crystal	system	theory	remark	energy relative to the polar phase [meV per 4-atom cell]
an SnS-type monolayer of GeSe	in a form with no polar shift, on the polar form's lattice	HSE06 on r²SCAN+rVV10 geometries	not checked against measurements	518.86
an SnS-type monolayer of GeS	at +4% strain along the armchair axis with the other axis held, in a form with no polar shift, on the polar form's lattice	DFT (PBEsol)	not checked against measurements	209.26
one-monolayer-thick SnS nanosheet adopting the SnS structure type	in a form with no polar shift, on the polar form's lattice	r2SCAN meta-GGA	not checked against measurements	232.14